r²SCAN+D3(BJ) gives the Cl_Se defect (site 2 of 3) in trigonal Sn₂GeS₃Se₃ in No. 156 (substituted fraction x = 1/12) a substitution energy of -1.11 eV.
DFT-HSE06 predicts that the (11-20) surface of MgLa2MnO6 in R-3 (8.2 Å film) has a mean distance to the nearest neighbour of 1.968 Å, a distance between the film's outermost nuclei of 7.463 Å and a shortest distance between two atoms of 1.771 Å.
DFT-PBEsol predicts that the B_Ge defect in clinopyroxene MgGeO₃ (x_B = 12.5%) has a net spin moment of the cell of 1 μB and a largest spin moment on one atom of 0.438 μB.
DFT-PBEsol predicts that the Nb_Ge[0] defect (next to 3 Nb and 6 Pd) in hexagonal PdNbGe in No. 189 (27 atoms per supercell) (remark: doubtful: the average over energy may be far from the value at the Fermi level itself, and can even change the other way) has a density of states within about 0.4 eV of the Fermi level of 0.747 states/eV per atom.
PET-MAD-S 1.6 (machine-learned potential) gives In substituting for Ta in Ta2AlC MAX phase in P63/mmc (1 in 16) a substitution energy of 3.19 eV.
DFT-r2SCAN predicts that MgHf5Ni6 in Immm has a density of 11.28 g/cm³, a mean distance to the nearest neighbour of 2.645 Å, a lattice constant a of 4.430 Å, a lattice constant b of 6.334 Å, a lattice constant c of 13.31 Å and a mean distance from Hf to its 8 nearest neighbours of 2.701 Å.
DFT-r2SCAN predicts that tetragonal Al₅Cu₂Ni₂Co in No. 99 has a lattice constant a of 2.885 Å and a lattice constant c of 14.59 Å.
DFT-r2SCAN predicts that the Zr_Ta defect in D022 Al₃Ta (x_Zr = 20%) has a lattice constant a of 3.854 Å, a lattice constant c of 8.602 Å, a mean distance from the doped site to its 12 nearest neighbours of 2.855 Å and a change in volume per atom of 2.098 %.
DFT-r2SCAN gives La substituting for Y in YRhZn4 in F-43m (1 in 4) a substitution energy of 0.88 eV.
DFT-PBEsol gives monoclinic Pb₈Se₃Te₄S in No. 6 a volume of 30.7 Å³/atom.
vdW-DF-cx predicts that the Pb_Mg defect in orthorhombic GaMg in No. 63 (substituted fraction x = 1/12) (remark: doubtful: it includes the strain energy of another functional's geometry) has a substitution energy of 0.81 eV.
DFT-r2SCAN predicts that a neutral Sn interstitial in AuCu6Sn5 in P-6m2 (36-atom cell, from the pure elements) has a formation energy of 0.14 eV.